Simulation summary

## baddeleyite (zirconia), magnesium at the zirconium position (Mg_{Zr}), N↑ − N↓ equivalent to 1 μB at q = +1 and 0 μB at q = 0
HSE06 + one-dimensional multiphonon theory results
remark: the same atoms are lower as another defect; the host also self-traps holes; from an extrapolated curve; near or past the s-wave limit, so it only shows fast capture; such values missed their lab check badly, and real capture can be far faster
hole capture cross-section σp at room temperature via direct multiphonon emission, defect charge q = 0 before capture: 1.4e-14 cm²
hole capture cross-section σp at 150 K via direct multiphonon emission, defect charge q = 0 before capture: 1.9e-14 cm²
hole capture cross-section σp at 450 K via direct multiphonon emission, defect charge q = 0 before capture: 1.2e-14 cm²
nonradiative hole capture coefficient at room temperature, direct multiphonon emission, for a centre initially in charge state 0: 9.2e-08 cm³/s
thermal activation energy of σp near 300 K, hole capture by the defect in charge state 0: -0.01 eV

## gallium nitride (GaN), arsenic–nitrogen complex (As_{N}–N_{i}), N↑ − N↓ equivalent to 1 μB at q = 0 and 0 μB at q = -1
DD-r²SCAN + one-dimensional multiphonon theory with HSE06 coupling results
remark: the pair isn't bound at some charges; such values missed their lab check badly, and real capture can be far faster
direct multiphonon-emission cross section for conduction-band electron capture at room temperature, q = 0: 7.8e-16 cm²

## 4H-silicon carbide in #186, phosphorus–carbon complex (P_{C}–C_{i}), C site with quasi-cubic stacking, spin magnetic moments of 0 μB in the +3 charge state and 1 μB in the +2 charge state, with the +3 state in a metastable atomic configuration
DD-r²SCAN + one-dimensional multiphonon theory with HSE06 coupling results
remark: it has rearranged away from the named sites; the pair isn't bound at some charges; the carrier changes its orbital on the way; one vibration describes it poorly; the repulsion is overstated; such values missed their lab check badly, and real capture can be far faster
hole capture cross-section σp at room temperature via direct multiphonon emission, defect charge q = +2 before capture: 3e-20 cm²

## alpha-alumina in #167, magnesium–vacancy complex (Mg_{Al}–V_{O}), N↑ − N↓ equivalent to 0 μB at q = +1 and 1 μB at q = 0
HSE06 + one-dimensional multiphonon theory results
remark: depends on where the coupling is taken; such values missed their lab check badly, and real capture can be far faster
hole capture cross-section σp at room temperature via direct multiphonon emission, defect charge q = 0 before capture: 1.6e-23 cm²
hole capture cross-section σp at 150 K via direct multiphonon emission, defect charge q = 0 before capture: 6.5e-24 cm²
hole capture cross-section σp at 450 K via direct multiphonon emission, defect charge q = 0 before capture: 7.8e-23 cm²
nonradiative hole capture coefficient at room temperature, direct multiphonon emission, for a centre initially in charge state 0: 1.3e-16 cm³/s
thermal activation energy of σp near 300 K, hole capture by the defect in charge state 0: 0.07 eV

## baddeleyite-type hafnium oxide, nitrogen–nitrogen complex (N_{O}–N_{O}), first O site 4-coordinate by Hf, mean 2.20 Å, second O site 4-coordinate by Hf, mean 2.20 Å, spin-only moments 0 μB (charge 0) and 1 μB (charge -1), charge 0 in a higher-lying local minimum
r²SCAN + one-dimensional multiphonon theory with HSE06 coupling results
remark: one charge is never the lowest (negative U); a lower electronic state was found; the carrier changes its orbital on the way; from an extrapolated curve; other routes probably dominate; such values missed their lab check badly, and real capture can be far faster
direct multiphonon-emission cross section for conduction-band electron capture at room temperature, q = 0: 4.4e-19 cm²

## beta-gallium oxide, cadmium at the gallium position (Cd_{Ga}), 6-fold O-coordinated Ga site, mean distance 2.00 Å, total magnetic moment 1 μB for q = 0 and 0 μB for q = -1
DD-r²SCAN + one-dimensional multiphonon theory with HSE06 coupling results
remark: the host also self-traps holes; from an extrapolated curve; near or past the s-wave limit, so it only shows fast capture; such values missed their lab check badly, and real capture can be far faster
hole capture cross-section σp at room temperature via direct multiphonon emission, defect charge q = -1 before capture: 1.3e-14 cm²

## diamond cubic Si in Fd-3m, Al on Si's site next to Ga on Si's site, net spin 0 μB at charge 0 and 1 μB at charge -1
DD-r²SCAN + one-dimensional multiphonon theory with HSE06 coupling results
remark: from an extrapolated curve; such values missed their lab check badly, and real capture can be far faster
direct multiphonon-emission cross section for conduction-band electron capture at room temperature, q = 0: 2.9e-18 cm²

## aluminum nitride (AlN), germanium–vacancy complex (Ge_{Al}–V_{N}), overall spin moment 0 μB when the defect charge is 0, 1 μB when it is -1, metastable arrangement when it is 0
HISS + one-dimensional multiphonon theory with HSE06 coupling results
remark: one charge is never the lowest (negative U); from an extrapolated curve; other routes probably dominate; such values missed their lab check badly, and real capture can be far faster
direct multiphonon-emission cross section for conduction-band electron capture at room temperature, q = 0: 4.3e-18 cm²

## gallium arsenide (GaAs), copper–hydrogen complex (Cu_{Ga}–H_{i}), N↑ − N↓ equivalent to 1 μB at q = 0 and 0 μB at q = -1
r²SCAN + one-dimensional multiphonon theory with HSE06 coupling results
remark: depends on the cell's size; from an extrapolated curve; near or past the s-wave limit, so it only shows fast capture; such values missed their lab check badly, and real capture can be far faster
hole capture cross-section σp at room temperature via direct multiphonon emission, defect charge q = -1 before capture: 8.7e-14 cm²

## beta-silicon nitride, vacancy–hydrogen complex (V_{Si}–H_{i}), overall spin moment 0 μB when the defect charge is +1, 1 μB when it is 0, metastable arrangement when it is 0
r²SCAN + one-dimensional multiphonon theory with HSE06 coupling results
remark: the same atoms are lower as another defect; the spin is unsure; such values missed their lab check badly, and real capture can be far faster
hole capture cross-section σp at room temperature via direct multiphonon emission, defect charge q = 0 before capture: 4.4e-16 cm²

## wurtzite ZnO in P63mc, P on O's site, net spin 1 μB at charge 0 and 0 μB at charge -1
HSE06 + one-dimensional multiphonon theory results
remark: other routes probably dominate; such values missed their lab check badly, and real capture can be far faster
direct multiphonon-emission cross section for conduction-band electron capture at room temperature, q = 0: 4.6e-18 cm²
direct multiphonon-emission cross section for conduction-band electron capture at 150 K, q = 0: 6.8e-18 cm²
direct multiphonon-emission cross section for conduction-band electron capture at 450 K, q = 0: 3.5e-18 cm²
nonradiative electron capture coefficient at room temperature, direct multiphonon emission, for a center initially in charge state 0: 1.1e-10 cm³/s
local Arrhenius activation energy of the electron-capture cross-section σn at about 300 K, trap charge 0 before capture: -0.02 eV

## InGaZnO4 in P2/m, Al on Zn's site next to a vacancy of Ga, with its cations ordered, net spin 1 μB at charge +1 and 0 μB at charge 0
HISS + one-dimensional multiphonon theory with HSE06 coupling results
remark: one charge is never the lowest (negative U); from an extrapolated curve; other routes probably dominate; such values missed their lab check badly, and real capture can be far faster
hole capture cross-section σp at room temperature via direct multiphonon emission, defect charge q = 0 before capture: 5.6e-17 cm²